Within ωB97M-V/SMD//B3LYP-D4 with 12 explicit outer waters, [As(C<sub>2</sub>O<sub>4</sub>)<sub>2</sub>(OH)<sub>2</sub>]⁻(aq) (octahedral, singlet, ligand bound by 4 carboxyl O; ligand, in any protonation state: oxalate) is found to have a combined IAO charge of all outer-sphere H2O molecules of -0.11 e. Within ωB97M-V/SMD//B3LYP-D4 with 12 explicit outer waters, aqueous [Cr(NH2OH)(OH)(H2O)4]²⁺ (octahedral, quartet, ligand bound by 1 O on N, protonated at amine N; ligand, in any protonation state: hydroxylamine) is found to have a combined IAO charge of all outer-sphere H2O molecules of 0.54 e. Within ωB97M-V/SMD//B3LYP-D4 with 12 explicit outer waters, the uncharged aqueous species [CeCl2(OH)(H2O)5] (dodecahedral, doublet) is found to have a combined IAO charge of all outer-sphere H2O molecules of -0.04 e. [Hf(C<sub>6</sub>H<sub>5</sub>O<sub>7</sub>)(H<sub>2</sub>O)<sub>5</sub>]+ in aqueous media (square antiprismatic, singlet, ligand bound by 1 alcohol O and 2 carboxyl O, protonated at carboxyl O; ligand, in any protonation state: citrate) was studied in ωB97M-V/SMD//B3LYP-D4 with 12 explicit outer waters, where its combined IAO charge of all outer-sphere H2O molecules equals 0.46 e. Within ωB97M-V/SMD//B3LYP-D4 with 12 explicit outer waters, the aqueous species Ce(C<sub>4</sub>H<sub>5</sub>O<sub>6</sub>)(H<sub>2</sub>O)<sub>6</sub>³⁺ (dodecahedral, singlet, ligand bound by 1 alcohol O and 1 carboxyl O, protonated at alcohol O and carboxyl O ×2; ligand, in any protonation state: L-tartrate) is found to have a combined IAO charge of all outer-sphere H2O molecules of 0.84 e. Within ωB97M-V/SMD//B3LYP-D4 with 12 explicit outer waters, [TaO(C<sub>2</sub>H<sub>4</sub>NO<sub>2</sub>)(OH)<sub>3</sub>]⁻(aq) (octahedral, singlet, ligand bound by 1 O on N and 1 carbonyl O, protonated at amide N; ligand, in any protonation state: acetohydroxamate) is found to have a combined IAO charge of all outer-sphere H2O molecules of -0.22 e. the aqueous [Co(C<sub>5</sub>H<sub>7</sub>NO<sub>4</sub>)(H<sub>2</sub>O)<sub>3</sub>] complex (octahedral, quartet, ligand bound by 1 amine N and 2 carboxyl O; ligand, in any protonation state: L-glutamate) was studied in ωB97M-V/SMD//B3LYP-D4 with 12 explicit outer waters, where its combined IAO charge of all outer-sphere H2O molecules equals -0.09 e. Within ωB97M-V/SMD//B3LYP-D4 with 12 explicit outer waters, [VO<sub>2</sub>(C<sub>2</sub>H<sub>5</sub>NO<sub>2</sub>)<sub>2</sub>(H<sub>2</sub>O)]+ in aqueous media (trigonal bipyramidal, singlet, ligand bound by 2 carboxyl O, protonated at amine N ×2; ligand, in any protonation state: glycinate) is found to have a combined IAO charge of all outer-sphere H2O molecules of 0.20 e.